{"compound": "third intermediate in the aqueous cleavage of the Si-N bond of Si(NH2)2F-NHSiH3 (a cluster model of silicon nitride) by HF with H3O⁺", "system": "3 further explicit waters, etchant at 1 mol/L, its parts already together, associative path; at this point: adduct", "method": "B3LYP-D4/C-PCM", "Si-N distance (bond to the leaving group) [Å]": 1.812, "Si-O distance (new bond) [Å]": 1.771, "angle between the new bond and the bond to the leaving group [degrees]": 90}
{"compound": "gas-phase reaction e + GeHF3 → GeHF2 + F⁺ + 2e", "method": "B2GP-PLYP-D3(BJ)//ωB97X-D3(BJ)", "remark": "not checked against measurements", "thermochemical threshold energy at 0 K [eV]": 22.84}
{"compound": "gas-phase dissociative ionization e⁻ + BH2(vinyl) → BH(vinyl) + H⁺ + 2 e⁻", "method": "r²SCAN-D4//ωB97X-D3(BJ)", "remark": "not checked against measurements", "thermochemical threshold energy at 0 K [eV]": 17.67}
{"compound": "clean (0001) face of Al2O3 in the alpha phase", "system": "F atom (bonded to C, and to Al of the surface; one of 2 alike) of intact adsorbed hexafluoroacetylacetone (enol), coverage 0.73 per nm²", "method": "r²SCAN+rVV10", "remark": "at best metastable, as a reacted form is lower; a bond of the surface opens", "bond length F-C [Å]": 1.47, "bond length F-Al (to the surface) [Å]": 1.98, "height above the adsorbate-free surface's top heavy atom [Å]": 2.1}
{"compound": "2H-WS2 (space group P63/mmc) doped with 2.3×10²¹ cm⁻³ niobium occupying 12.5% of the tungsten sites", "system": "bulk layered crystal, periodic array of neutral dopants, at the undoped r2SCAN+rVV10 lattice, no spin-orbit coupling", "method": "HSE06 on r²SCAN+rVV10 geometries", "remark": "this method missed its lab check", "calculated change in the band gap (undoped host with as many holes in jellium) [eV]": -0.065, "optical effective mass (undoped host with as many holes in jellium) [m_e]": 0.759, "unscreened plasma energy (undoped host with as many holes in jellium) [eV]": 2.04}
{"compound": "Ta-doped Σ5 (310)[001] symmetric tilt grain boundary in bcc Mo", "system": "substituting for Mo, 3.19 solute atoms per nm²", "method": "LAK + Landauer transport", "remark": "the same calculation in r2SCAN missed its lab check on pure metals' clean boundaries; the solute hardly binds there; the solute's site lies off the boundary plane; may not be converged", "specific resistance added to the clean boundary's [fΩ m²]": 0.086, "specific resistance [fΩ m²]": 0.789, "mean electron reflection probability [%]": 48.3, "Landauer conductance per area [×10¹⁵ S/m²]": 0.6122}
{"compound": "monoclinic zirconium oxide", "system": "Hg dopant on a Zr site (HgZr), charge -2, atom: Zr with 7 O at 1.96 to 2.33 Å, 3.9 Å from the defect", "method": "HSE06 ΔSCF on r²SCAN geometries", "remark": "such values missed their lab check, which had only other elements", "core-level Zr 3d binding-energy shift (relative to the perfect crystal) [eV]": -0.56}
{"compound": "Re3As7", "space_group": "Im-3m", "system": "r2SCAN structure", "method": "r2SCAN meta-GGA", "ballistic conductance per area (across the (001) plane) [×10¹⁵ S/m²]": 0.229, "ballistic conductance per area (across the (110) plane) [×10¹⁵ S/m²]": 0.226, "ballistic conductance per area (across the (111) plane) [×10¹⁵ S/m²]": 0.229}
{"compound": "aqueous SiCl(OH)2-Cl + HF reaction (Si-Cl cleavage)", "system": "3 further explicit waters, etchant at 1 mol/L, associative path", "method": "ωB97M-V/C-PCM//B3LYP-D4", "remark": "this method missed its lab check", "Gibbs energy barrier at 25 °C (largest rise from the reactants or any minimum reached first) [kJ/mol]": 48.9, "log10 of the Eyring rate per bond in s⁻¹ (25 °C, 1 mol/L of etchant)": 4.2}
{"compound": "reduced-density amorphous InGaZnO4 (ρ = 5.24 g cm⁻³)", "system": "O atom (bonded to 1 In and 2 Ga; 2.85 Å from the defect) at interstitial H (charge -1; as H on metal; nearest metals Ga at 1.6 Å, Zn at 2.4 Å, Zn at 2.4 Å, Zn at 2.8 Å and In at 3.0 Å)", "method": "LAK on r²SCAN geometries", "remark": "such values missed their lab check; a learned potential made the glass; usually not the lowest form at this charge", "quadrupole coupling C_Q of ¹⁷O [MHz]": 3.92}
{"compound": "MgO (magnesia)", "system": "S dopant on an O site (SO)", "method": "DD-RSH-CAM", "distance from the S atom to its nearest neighbour, Mg (charge 0) [Å]": 2.29, "displacement of the S atom from the lattice site (charge 0) [Å]": 0.00}
{"compound": "aqueous cleavage of the Ti-N bond of Ti(NH2)3-NHTi(NH2)3 (a cluster model of a nitrogen-rich nitride of Ti) by F⁻", "system": "3 further explicit waters, etchant at 1 mol/L, a path on which the metal first binds the new group", "method": "LC-ωPBE-D3(BJ)/SMD//B3LYP-D4", "remark": "this method missed its lab check; includes the metal's uptake of water; the metal may hold too few waters; forms with a further bridge, which can be much lower, were left out", "Gibbs energy of the reactant complex relative to the separated reactants (25 °C) [kJ/mol]": -289.9, "Gibbs energy of the first transition state relative to the separated reactants (Ti-F forms, 25 °C) [kJ/mol]": -274.8, "Gibbs energy of the intermediate relative to the separated reactants (with the bond whole and a new group other than water on the metal, 25 °C) [kJ/mol]": -321.8, "Gibbs energy of the product complex relative to the separated reactants (25 °C) [kJ/mol]": -305.6}
{"compound": "wurtzite AlN with Hf replacing Al at the 180° domain wall on (21-30)", "system": "an IDB* with a kink every 2½ cells, whose step moves those kinks, at +4% biaxial strain across the polar axis, charge +1, one defect per 83 Å² of wall", "method": "LDA on r²SCAN+rVV10 geometries", "remark": "not checked against measurements; uncorrected for its images' field, which can attract the wall", "barrier for the wall to step through the defect (easier direction) [eV]": 0.388, "barrier for the wall to step through the defect (harder direction) [eV]": 0.393, "highest overall climb for the wall to pass the defect (easier direction) [eV]": 0.745, "highest overall climb for the wall to pass the defect (harder direction) [eV]": 0.759}
{"compound": "freestanding (010)-oriented HfO2 thin film 6 cation layers thick, cut from the ferroelectric orthorhombic Pca2_1 phase", "system": "polar axis c, with 4 H2O taken up on each face per 26 Å² cell", "method": "r²SCAN+rVV10", "remark": "not checked against measurements; some molecules are loosely bound and turn easily; sensitive to the arrangement of H", "magnitude of the difference between its faces' vacuum levels [eV]": 0.00, "change in ionisation energy from the bare film (from the bulk band edge, mean of both faces) [eV]": 0.00}
{"compound": "solid HfSn(OtBu)6", "system": "molecular crystal, space group P3, 3 formula units per primitive cell", "method": "rev-vdW-DF2", "mean Hf-O bond length [Å]": 2.121, "mean Sn-O bond length [Å]": 2.127, "mean bridged Hf-Sn distance [Å]": 3.219, "shortest intermolecular H-H contact [Å]": 2.13, "shortest intermolecular C-H contact [Å]": 2.82, "shortest intermolecular C-C contact [Å]": 3.62}
{"compound": "the intermediate in the aqueous cleavage of the Zn-O bond of Zn(OH)(H2O)2-OZn(OH)(H2O)2 (a cluster model of an oxide of In, Ga, Zn or Sn, such as IGZO or ITO) by H2SO4", "system": "3 further explicit waters, etchant at 1 mol/L, its parts already together, a path on which the metal first binds the new group; at this point: with the bond whole and a new group other than water on the metal", "method": "ωB97M-V/SMD//B3LYP-D4", "Zn-O Wiberg bond order (bond to the leaving group)": 0.19, "intrinsic atomic orbital charge on the central Zn [e]": 1.56, "intrinsic atomic orbital charge on the leaving O [e]": -1.17}